clean Mo(110), full inhibitor layer of phenylphosphonic acid (bound by PhPO3H2 → PC6H6O3* + ½ H2), 1.54 nm² periodic slab, molecular surface concentration 2.0 nm⁻² | r2SCAN+rVV10 | widest opening diameter with the most weakly bound molecule removed: 6.9 Å | θ_vdW: 0.89 | largest opening diameter: 1.1 Å | average height of each molecule's highest atom above the surface: 4.6 Å
clean W(110), full inhibitor layer of pentanenitrile (bound by BuCN → C5H8N* + ½ H2), 1.48 nm² periodic slab, molecular surface concentration 2.7 nm⁻² | r2SCAN+rVV10 | widest opening diameter with the most weakly bound molecule removed: 3.8 Å | θ_vdW: 0.86 | largest opening diameter: 2.5 Å | average height of each molecule's highest atom above the surface: 4.2 Å